Computed values

ωB97X-D3(BJ) run on gaseous As(NMe2)2, name: bis(dimethylamido)arsenic finished: As-N distance (center to ligand) = 1.834 Å, N-As-N angle = 96 degrees
PBE0-D3(BJ) run on gaseous As(NMe2) (remark: a ground state's spin is unsure) finished: As-N distance (centre to ligand) = 1.786 Å, intrinsic atomic orbital charge on the central As = 0.09 e, Bader charge on the central As = 0.38 e